Computed values

crystal; case; functional; remark; result
amorphous In-Ga oxide (In:Ga = 2:1); In atom (bonded to 6 O at 2.07 to 2.42 Å), defect-free, quenched sample 5; r²SCAN with semicore states; "such values missed their lab check, which had only other elements; a learned potential made the glass"; quadrupole coupling C_Q of ¹¹⁵In 193 MHz
gaseous MgC11H21NO3 in the saturated vapor over solid Mg2(dmamp)2(acac)2; 1 formula unit per primitive cell of the P-1 molecular crystal; PBE0-D4//rev-vdW-DF2; "the same calculation in rev-vdW-DF2 missed its lab check on differences between like compounds; melting and decomposition are ignored; this method overstates metal-organics' vapor pressures, on average over tenfold"; mole fraction (at the temperature where the vapor pressure is 1 Torr) 3.4e-10